Simulation summary

hybrid DFT (HSE06) run on triclinic C16H12N2O5 (space group P-1, triclinic) finished: calculated E_g^dir = 2.19 eV, calculated band gap in the presence of spin-orbit coupling = 2.16 eV
DFT (r2SCAN) run on orthorhombic AgIrLa2Ge4 (space group Amm2, orthorhombic) finished: imaginary part of the dielectric constant due to interband transitions at 3 eV = 13, imaginary part of the dielectric constant due to interband transitions at 5 eV = 9.5